compound & space group & system & functional & remark & result \\
\hline
(001) VOF surface & #92 & 7.6 Å thick & r2SCAN & - & electron affinity 3.43 eV \\
(001) YRuO4 surface & #14 & 7.2 Å thick & HSE06 & doubtful & computed band gap E_g 0.32 eV \\
(100) LaPdCuSn2 surface & #11 & 9.1 Å thick & r²SCAN+SOC & - & computed band gap E_g 0.00 eV \\
Ti2Ta & #11 & point defect Ag_{Ti} (site 1 of 8), 1 of 32 replaced & HSE06 & doubtful: the cells may differ in a second way, such as a distortion that only some of them made, so their differences needn't come from the stated change & substitution energy E_sub 0.40 eV \\
(001) Mn3P surface & #63 & 5.2 Å thick & r²SCAN+rVV10 & not the ground state & work function 3.94 eV \\
Cd4IBr7 & Pm & - & rVV10 & doubtful: it relaxed to a cell whose proportions differ from the given one's by over 8% & harmonic average of the effective mass of holes over crystal directions 0.808 m0; isotropic shear modulus μ (Hill approximation) 9.52 GPa; aggregate Young's modulus Y (VRH) 24.96 GPa; ω_max(Γ) of the simulation cell 169.5 cm⁻¹; energy of mixing ΔE_mix (reference states: CdBr2 and CdI2, both in space group R-3m) 4.562 meV atom⁻¹; Poisson's ratio (Hill) 0.311 \\
LuCo2Ge2 & #139 & point defect Ta_{Lu}, 1 of 5 replaced & PBEsol & - & substitution energy E_sub 2.47 eV \\
Li2MgSi & F-43m & Pb substituting for Li (next to 4 Li and 4 Si), 1 in 32 & PBEsol & - & computed HOMO-LUMO gap 0.000 eV \\
ZrSnSiGeO8 & I-4m2 & - & r2SCAN & - & second-order elastic constant C44 91.47 GPa; energy of mixing ΔE_mix (reference states: Sn2SiGeO8 and Zr2SiGeO8, both in space group I-4m2) 0.886 meV atom⁻¹; Poisson's ratio (Hill) 0.305; isotropic aggregate V_P 7.867 km s⁻¹; speed of sound (shear waves, polycrystal) 4.167 km s⁻¹; Debye temperature derived from elastic moduli 618.5 K \\
Bi3SbSe8 & #1 & - & MS-PBEl & - & computed band gap E_g 0.69 eV \\
TiVN & P4/nmm & (100) surface, 6.0 Å film & BEEF-vdW & - & average DOS within approximately ±0.2 eV of the Fermi level 0.858 states/eV per atom \\
NiAlGe & F-43m & (110) surface, 3.9 Å film & HSE06 & - & average DOS within approximately ±0.2 eV of the Fermi level 0.309 states/eV per atom \\